First-principles data

- the gas-phase dissociation Hf(tBu)(OMe)3 → Hf(tBu)(OMe)2 + OCH3: PBE0-D3(BJ)//ωB97X-D3(BJ) (remark: not checked against measurements) bond cleavage energy at 0 K 5.14 eV
- pair of neutral Sr and Pd atoms in vacuum, lowest state identified, atoms colliding head-on, vs. initial relative kinetic energy: scalar-relativistic CCSD(T) (remark: not checked against measurements) closest-approach distance at 1 eV 1.873 Å, closest-approach distance at 3 eV 1.778 Å, closest-approach distance at 10 eV 1.602 Å, closest-approach distance at 30 eV 1.391 Å, closest-approach distance at 100 eV 1.136 Å, closest-approach distance at 300 eV 0.911 Å
- clean molybdenum (110) surface, MoOCl4 adsorbed on a full inhibitor layer of (dimethylamino)trimethylsilane (bound by SiMe3(NMe2) → SiC5H14N* + ½ H2; 2.0 per nm²), less one molecule per cell,, cell footprint 1.54 nm²: r2SCAN+rVV10 shortest O–Mo distance between the molecule and the surface (O in the molecule, Mo in the surface) 2.10 Å, minimum distance between molybdenum atoms of the molecule and surface molybdenum atoms 2.81 Å, precursor Mo height above the top non-hydrogen atom of the undisturbed layer -2.8 Å, sum of the Bader net atomic charges over the adsorbed molecule -2.67 e
- S substituting for Al at the coincidence interface of IrAl(110) with Ta-terminated WC-type TaN(0001), one solute atom per 1.14 nm², matched at 9:16 surface cells, rotated by 5.9°, TaN strained by -0.4% and -4.2%: RPBE (remark: the same calculation in r2SCAN missed its lab check; an idealized interface, with no sites tried inside the TaN; the conductor would break within itself first) Rice-Wang change in work of separation per solute atom, solute on the TaN fracture surface (negative if embrittling) -2.71 eV
- amorphous Al2O3 film surface with an areal OH density of 7.2/nm², tricarbonyl(cycloheptatriene)molybdenum adsorbed on a full inhibitor layer of aniline (bound by aniline + OH* → C6H6N* + H2O; 4.5 per nm²), cell footprint 1.11 nm²: r2SCAN+rVV10 (remark: one patch of a glass that a learned potential made; the slab has a lower form) d_min(Mo_molecule–H_inhibitor) 3.24 Å, precursor Mo height above the top non-hydrogen atom of the undisturbed layer 3.3 Å, sum of the Bader net atomic charges over the adsorbed molecule -0.01 e
- wurtzite CoO(0001) with 5.7 bridging OH per nm² (a model of cobalt's native oxide), (cyclopentadienyl)trimethoxohafnium adsorbed, 1.40 nm² cell: transition-state theory on rev-vdW-DF2//r2SCAN+rVV10 (remark: not checked against measurements; includes a rearrangement of the surface; this method nearly closes the oxide's gap) molecular desorption activation energy from the local Arrhenius slope at 250 °C 1.78 eV, log10 of the molecular desorption rate constant in s⁻¹ at 150 °C 2.3, log10 of the molecular desorption rate constant in s⁻¹ at 250 °C 6.4, log10 of the molecular desorption rate constant in s⁻¹ at 350 °C 9.2, log10 of the molecular desorption rate constant in s⁻¹ at 450 °C 11.1
- one Fe adatom on free-standing monolayer 1H-MoS2 with a 21.8° pentagon-heptagon tilt boundary containing S-S bonds, transition-state structure for through-plane migration across the sheet: r2SCAN+rVV10 deformation energy of the sheet 1.06 eV
- 7-layer WSe2 slab with the stacking sequence AbA-BcB-CaC-AbA-BcB-CaC-AbA, stacking written from the bottom layer up, anion sites capitalized: r2SCAN+rVV10 (remark: not checked against measurements) interlayer adhesion energy per interface 21.97 meV/Å²
- bare Ir(111), reaction AlCl3 → AlCl2* + Cl* (dissociative adsorption), 1.02 nm² cell: transition-state theory on rev-vdW-DF2//r2SCAN+rVV10 (remark: r2SCAN+rVV10 missed its lab check on barriers) log10 k (s⁻¹) for barrier crossing from the adsorbed state, 100 °C 8.3, log10 k (s⁻¹) for barrier crossing from the adsorbed state, 200 °C 9.2, log10 k (s⁻¹) for barrier crossing from the adsorbed state, 300 °C 9.9, log10 k (s⁻¹) for barrier crossing from the adsorbed state, 400 °C 10.3
- (0001) LaF3, reaction LaI2* + F* + HI(g) → LaI3* + HF(g) at a top La atom (originally bonded to 9 F), simulation cell with a 1.33 nm² cross-section parallel to the surface: ωB97M-V//r2SCAN+rVV10 (remark: not checked against measurements) energy change on ligand uptake -0.16 eV
- capacitor at V = 0 (film: wurtzite Al0.75Sc0.25N (0001), both electrodes: ZrN (111) with Zr termination), t_FE = 8 cation layers, ordered alloy (minority-cation zigzag chains), B1-ZrN strained to match the FE, single domain, abrupt electrode/FE interfaces: r2SCAN+rVV10 (remark: not checked against measurements; a band edge is near the Fermi level in r2SCAN+rVV10, so carriers may spill into the film) out-of-plane electric field E_z inside the film (negative if antiparallel to P) 6.9 MV/cm
- product complex of the gas-phase ligand exchange Ir(acac)(CO)2 + AlCl3 → IrCl(CO)2 + Al(acac)Cl2, singlet; acac: acetylacetonate: ωB97M-V//ωB97X-D3(BJ) (remark: not checked against measurements) enthalpy change from the free reactants at 298 K -171.4 kJ/mol
- gas-phase dissociative electron attachment e⁻ + AlHMe → AlMe + H⁻: B2GP-PLYP-D3(BJ)//ωB97X-D3(BJ) (remark: not checked against measurements) thermochemical threshold E_th(0 K) 1.43 eV
- the gas-phase ion-pair formation e⁻ + Mo(CO)5(PH3) → Mo(CO)5⁻ + PH3⁺ + e⁻: ωB97M-V//ωB97X-D3(BJ) (remark: not checked against measurements) thermochemical threshold E_th(0 K) 9.44 eV
- oxygen interstitial (O_i) in amorphous InGaZnO4, at a site where it rests at charge 0 as a peroxide ion, with O bonded to In at 2.22 Å, and O bonded to Ga at 1.92 Å, Ga at 2.08 Å, In at 2.39 Å, Fermi level at the conduction band minimum, against ½O2: HSE (remark: a learned potential made the glass; not checked against measurements, and a related check on crystals missed; one site in one model) formation energy of the defect in the 0 charge state 1.35 eV
- GaP(001)-2×2:H, reaction Ga(CH3)3(g) + H* → Ga(CH3)2* + CH4(g) (exchange with a surface group; the molecule's C atom bonds to the surface group's H atom, and the rest of the molecule stays on the surface) at a surface P atom, 1 H/dimer, cell area 1.18 nm²: ωB97M-V//r2SCAN+rVV10 (remark: not checked against measurements) ΔE_ads before reaction (negative if bound) -0.90 eV, net reaction energy including product desorption, from separated reactants to separated products -0.71 eV, E_rxn with the gaseous product still adsorbed, relative to the separated reactants -0.92 eV, desorption energy E_des (gaseous product) 0.21 eV
- gaseous Ca(C5Me5)2: PBE0-D3(BJ) magnitude of the dipole moment 1.41 D, HOMO energy, E_HOMO -5.32 eV, calculated HOMO-LUMO energy gap 4.50 eV, ZPE 1159.4 kJ/mol, standard entropy S° at 298 K 726 J/(mol K), harmonic frequency of the strongest IR band 3025 cm⁻¹
- a shorted capacitor of wurtzite AlN (0001) between Ni-ended NiSi2(001) electrodes, 8 cation planes thick, fluorite-type NiSi2 strained to fit the film, abrupt single-domain model: r2SCAN+rVV10 (remark: not checked against measurements; an electrode reconstructed) P_z(film center)/P_z(bulk) 98 %
- uncovered W(110) vs. NH2/NH-terminated amorphous Si3N4 (4.3 and 4.3 per nm² respectively), initial uptake of AlCl3 after the inhibitor aniline (100 Pa; a full layer wherever it stays), precursor partial pressure 10 Pa: transition-state theory on rev-vdW-DF2//r2SCAN+rVV10 (no better than guessing on published processes) (remark: this method missed its lab check on sticking probabilities; first steps on ideal surfaces, not a film's selectivity; one patch of a glass that a learned potential made; the slab has a lower form; this approach missed its lab check on selectivity; uptake on Si3N4 may be too high; uptake on W(110) may be too high) log10 of the uptake rate ratio of W(110) to Si3N4 at 150 °C 0.0, log10 of the uptake rate ratio of W(110) to Si3N4 at 250 °C 0.0, log10 of the uptake rate ratio of W(110) to Si3N4 at 350 °C 0.0
- free-standing monolayer SnO: r2SCAN+rVV10 (remark: such values missed their lab check) absolute valence band edge energy on the vacuum scale -5.85 eV
- gaseous CoOF2, name: difluorooxocobalt: r2SCAN-D4//ωB97X-D3(BJ) (remark: not checked against measurements; the double hybrid and the other functionals disagree) first vertical ionization energy 11.98 eV
- gaseous Co(CO)(NO)(SMe2), name: carbonyl(dimethyl sulfide)(nitrosyl)cobalt: r2SCAN-D4//ωB97X-D3(BJ) (remark: not checked against measurements; not a one-electron transition, so may not be a spectrum's first strong band) E(neutral) − E(anion) at the anion's equilibrium geometry 1.10 eV
- bare W(110) versus hydroxylated monoclinic HfO2(-111), with 2.3 terminal OH and 2.3 bridging OH per nm², initial uptake of tetrakis(dimethylamido)hafnium with no inhibitor, precursor partial pressure 10 Pa: transition-state theory on rev-vdW-DF2//r2SCAN+rVV10 (no better than guessing on published processes) (remark: this method missed its lab check on sticking probabilities; first steps on ideal surfaces, not a film's selectivity; this approach missed its lab check on selectivity; uptake on W(110) may be too high; uptake on crystalline HfO2 may be too high) log10 of the uptake rate on W(110) over that on crystalline HfO2 (150 °C) 0.0, log10 of the uptake rate on W(110) over that on crystalline HfO2 (250 °C) 0.0, log10 of the uptake rate on W(110) over that on crystalline HfO2 (350 °C) 0.0
- a 4-atom Ru cluster on monolayer WS2, unreacted with the surface: HSE06+D3(BJ)//r2SCAN+rVV10 (remark: the same calculation in r2SCAN+rVV10 missed its lab check) energy of the heaped or upright form less the flat-lying form -0.77 eV